Computed values

According to PET-OMAD-S (machine-learned potential), Sn$_2$Pb$_2$Se$_3$S [I4/mmm, No. 139] (remark: doubtful: the cell and its end members may not have kept one structure) has a mixing energy relative to SnPbSe$_2$ and SnPbS$_2$ in the P4/mmm structure of 3.126 meV/atom.